compound	space group	case	theory	remark	result
cubic SiGe	F4̄3m, #216	Ge knock-on, PKA bonded to 4 Si, 144-atom supercell, T = 0 K, recoil about 3° off [111] and 68° from the direction to a bonded neighbor, impact parameter 2.1 Å with the Si atom 4.1 Å ahead, single trajectory at a PKA energy of 13.1 eV	r²SCAN molecular dynamics	-	PKA displacement at t = 6.85 fs 0.40 angstrom; PKA displacement at t = 8.8 fs 0.51 angstrom; PKA displacement at t = 12.8 fs 0.74 angstrom; PKA displacement at t = 19.03 fs 1.07 angstrom; PKA displacement at t = 27.81 fs 1.52 angstrom; PKA displacement at t = 39.89 fs 2.07 angstrom
adsorbate-free W(110)	-	C atom (bonded to O and 2 C, and to W of the surface) of intact adsorbed acetylacetone (enol), surface coverage 0.88 nm⁻²	r²SCAN ΔSCF on r²SCAN+rVV10 geometries	its lab check passed, but had no case like this	C 1s BE (vs. EF, one-point calibration to experiment) 285.99 eV
H₃O⁺-assisted hydrolysis of Si(OH)₂F–OSi(OH)₃ (a cluster mimicking SiO₂) at the Si–O bond in water	-	associative attack at 1 molar etchant, with 3 more water molecules included explicitly	LC-ωPBE-D3(BJ)/SMD//B3LYP-D4	this method missed its lab check; probably too high, as the hydronium must stay beside the bond	free energy of activation ΔG_act (25 °C, max. rise from reactants or any prior minimum) 79.0 kJ mol⁻¹; log₁₀(k_TST/s⁻¹) per bond (25 °C, [etchant] = 1 M) -1.0
capture of a free electron by vapor-phase GaCl(AsH₃) with dissociation to GaCl⁻ + AsH₃	-	-	B2GP-PLYP-D3(BJ)//ωB97X-D3(BJ)	not checked against measurements	Eth (thermochemical, 0 K) 0.00 eV
aqueous In–N oxidation reaction between H₂O₂ and the In(OH)₂(H₂O)–NH₂ molecular cluster model of InN	-	reactants plus 3 explicit H2O, etchant conc. 1 M, multistep oxidative route	ωB97M-V/C-PCM//B3LYP-D4	this method missed its lab check; includes the metal's uptake of water; the metal may hold too few waters	G(reactant complex) − G(separated reactants) at 25 °C -24.6 kJ mol⁻¹; Gibbs free energy of the first transition state (In-O bond formation) relative to the separated reactants at 25 °C 29.7 kJ mol⁻¹; Gibbs free energy of the intermediate (bond intact, new non-water ligand on the metal) relative to the separated reactants at 25 °C -18.1 kJ mol⁻¹; ΔG of the product complex vs. separated reactants (25 °C) -103.3 kJ mol⁻¹
(2×1) Si(100) with one fluorine atom chemisorbed on each atom of the surface dimers	-	etch step (*Si)2(*SiF)SiF + HF(g) → (*Si)2SiF2 + *SiHF (HF breaking the Si-Si dimer bond; doped with As; As in place of a subsurface Si, two bonds from the site), computational cell spanning 1.18 nm² in the surface plane	HSE06-D3(BJ)//r²SCAN+rVV10	not checked against measurements; a state is metallic, and so sensitive to the k-mesh; its electronic state is in doubt	pre-reaction adsorption energy (negative = favorable) -0.32 eV
amorphous phase of In-Ga-Zn-O with 10:1:1 cation stoichiometry	-	O atom (bonded to 3 In and 1 Zn; 2.86 Å from the defect) at an O vacancy holding one H (charge -1; as H on metal; the missing O was bonded to 3 In and 1 Zn; nearest metals In at 1.7 Å, In at 2.0 Å, In at 2.3 Å, In at 3.5 Å and In at 3.9 Å)	r2SCAN	such values missed their lab check; a learned potential made the glass; it may ionize in a larger cell; metals trap two of the electrons, and in HSE06 such forms are almost never as stable as charge +1	¹⁷O quadrupole coupling constant (C_Q) 2.14 MHz; quadrupole asymmetry parameter η 0.89
β-Si3N4(0001) with 6.0 NH2 and 6.0 NH per nm²	-	band of the rock of CH3 bonded to Si (the highest in wavenumber of 3 such; 2 modes per cell) at the reacting site after the step N-H* + SiMe2(NMe2)2 → N-SiMe2(NMe2)* + HNMe2, 1.5 nm² cell	r²SCAN+rVV10	such values missed their lab check in r2SCAN+rVV10; the product may have lower forms	mean harmonic wavenumber weighted by IR intensity 846 1/cm; harmonic frequency of the deuterated isotopologue (D replacing H) 738 1/cm
adsorbed Al(CH₃)Br₂ on Al-terminated Al₃Ta(110)	-	-	detailed balance with unit sticking on r²SCAN+rVV10//rev-vdW-DF2	the same calculation in rev-vdW-DF2 missed its lab check on binding energies	log10 of the desorption rate constant in s⁻¹ at 200 °C -5.6; log10 of the desorption rate constant in s⁻¹ at 300 °C -1.7; log10 of the desorption rate constant in s⁻¹ at 400 °C 1.1
amorphous phase of In-Ga-Zn-O with 1:1:4 cation stoichiometry	-	In atom (bonded to 6 O at 2.15 to 2.63 Å), defect-free quenched configuration #2	LAK on r²SCAN geometries	such values missed their lab check, which had only other elements; a learned potential made the glass	¹¹⁵In nuclear quadrupole coupling constant (C_Q) 59 MHz
bare Ru(0001)	-	C atom (in C10H24N3W; bonded to 3 H and C; one of 6 alike) of reacted W(NtBu)2(NMe2)2 (split into C10H24N3W (on Ru) and C2H6N (on Ru)), coverage 0.63 per nm²	PBEsol ΔSCF on r²SCAN+rVV10 geometries	its lab check passed, but had no case like this; other products may be lower; a charge-transfer final state, so the main line may lie higher	C 1s BE (vs. EF, one-point calibration to experiment) 285.01 eV
aluminum-doped wurtzite Ga₀.₇₅Sc₀.₂₅N (8.33% of cation sites)	-	zero pressure, one Ga₃₂Sc₁₂Al₄N₄₈ SQS	r2SCAN	not checked against measurements	electromechanical coupling factor kt² 7.2 %
amorphous SiO₂ with 4.1 OH groups/nm²	-	surface Si atom (bonded to 3 O, and to O of the adsorbate; 1.6 Å below the adsorbate-free surface's top heavy atom) beside reacted Hf(OEt)4 (split into C6H15HfO3 (on O) and C2H5O (on Si)), surface coverage 0.34 nm⁻²	r²SCAN+rVV10	one small patch, and a learned potential made the glass; the surface is metastable, as it has a lower form; other products may be lower	Si-O bond length (min) 1.61 angstrom; d_max(Si–O) 1.63 angstrom; Si(surface)-O(adsorbate) bond distance 1.64 angstrom
gaseous BBr3(OMe2)	-	name: tribromo(dimethyl ether)boron	binary-encounter-Bethe (BEB) theory on Hartree-Fock orbitals with an ωB97M-V threshold	not checked against measurements	Maxwellian electron-impact ionization rate coefficient at Te = 2 eV 6.4e-16 m³/s; Maxwellian electron-impact ionization rate coefficient at Te = 3 eV 5.1e-15 m³/s; Maxwellian electron-impact ionization rate coefficient at Te = 5 eV 3.1e-14 m³/s; Maxwellian electron-impact ionization rate coefficient at Te = 10 eV 1.5e-13 m³/s
the gas-phase dissociative ionization e⁻ + P(OMe) → P⁺ + OCH3 + 2 e⁻	-	-	r²SCAN-D4//ωB97X-D3(BJ)	not checked against measurements	Eth (thermochemical, 0 K) 13.81 eV
splitting of surface-bound HCl into chlorine and hydrogen adatoms on the (111) face of iridium precovered with 5.8 oxygen atoms per square nanometer	-	1.03 nm² of surface per periodic cell	harmonic transition-state theory on RPBE//rev-vdW-DF2	-	log10 of the site-normalized backward rate constant in s⁻¹ at unit coverages, 300 °C 6.7
amorphous Al₂O₃ with 7.2 OH groups/nm²	-	S atom (bonded to O of the surface; accepting 2 H bonds from O) of adsorbed atomic S, surface coverage 0.90 nm⁻²	r²SCAN+rVV10	one small patch, and a learned potential made the glass; the surface is metastable, as it has a lower form; at best metastable, as a reacted form is lower	S–O(surf) bond length 1.81 angstrom; shortest H-bond length H···A (accepted from O) 2.10 angstrom; height z (z = 0 at the top heavy atom of the adsorbate-free surface) 0.0 angstrom
Si–Ge bond cleavage in SiH(GeH₃)(OH)-GeH₃ (a cluster model of SiGe) by HF₂⁻ in aqueous solution	-	associative attack at 1 molar etchant, with 3 more water molecules included explicitly	ωB97M-V/SMD//B3LYP-D4	this method missed its lab check; in ωB97M-V/SMD it lies below a neighboring minimum, so is no barrier from that side	ΔG(TS4) vs. separated reactants (H transfer, 25 °C) 25.4 kJ mol⁻¹
ZnInGaO4	R3m	Ca on Zn's site, ordered model, neutral, 1e20 defects/cm³	PBEsol (partly with r²SCAN force constants) + T-matrix and Boltzmann transport	the same calculation in r2SCAN missed its lab check; the real, disordered material conducts heat much less well	mean phonon-defect scattering rate at 0.5 THz (force-constant perturbation only) 0.026 ns⁻¹; mean phonon-defect scattering rate at 1 THz (force-constant perturbation only) 0.37 ns⁻¹; mean phonon-defect scattering rate at 1.5 THz (force-constant perturbation only) 3.1 ns⁻¹; mean phonon-defect scattering rate at 2 THz (force-constant perturbation only) 9.1 ns⁻¹; mean phonon-defect scattering rate at 3 THz (force-constant perturbation only) 48 ns⁻¹; mean phonon-defect scattering rate at 4 THz (force-constant perturbation only) 16 ns⁻¹
hydroxylated β-Ga₂O₃(010) with 5.8 terminal and 5.8 bridging OH/nm²	-	reaction O-H* + InCl3 → O-InCl2* + HCl (first ligand exchange), cell cross-section 1.37 nm² parallel to the surface	r²SCAN+rVV10	-	change in zero-point energy on adsorption, before reaction 0.05 eV; ΔZPE of reaction (separated reactants → separated products) -0.13 eV
gaseous MoCl4(PMe3)2	-	-	r²SCAN-D4//PBE0-D3(BJ)	-	EBS − ET (broken-symmetry singlet vs triplet) 45.9 kJ mol⁻¹
cubic MgO	Fm3̄m, #225	sodium incorporated on the magnesium sublattice paired with a hydrogen interstitial, lowest-energy configuration for each charge state	HSE06	not checked against measurements	lowest principal elastic dipole moment at charge 0 (positive sign: defect expands the lattice) 5.2 eV; intermediate eigenvalue of the elastic dipole tensor in charge state 0 (positive for lattice expansion) 9.8 eV; largest principal value of the elastic dipole tensor in charge state 0 (positive for lattice expansion) 10.6 eV
4H-SiC	P6₃mc, #186	fluorine incorporated on the carbon sublattice paired with a missing silicon atom, hexagonal Si site plus cubic (k) C site, M(q = +2) = 1 μ_B, M(q = +1) = 2 μ_B	HSE06	may be a broken-symmetry spin state	(1+/2+) level relative to the valence band maximum 0.75 eV; (1+/2+) level's depth below the conduction band minimum 2.40 eV
monoclinic HfO₂	-	molybdenum incorporated on the hafnium sublattice, defect charge +1, electron spin 1/2, point symmetry ~C1	r²SCAN on HSE06 geometries	-	sum of Hf atomic spin populations 0.03 electrons; sum of Mo atomic spin populations 0.81 electrons; sum of O atomic spin populations 0.16 electrons